DFT results

* Mg4Pd3As (R-3m): r²SCAN bulk modulus B 85 GPa
* Zr4Ru2N (No. 227): r²SCAN bulk modulus B 186 GPa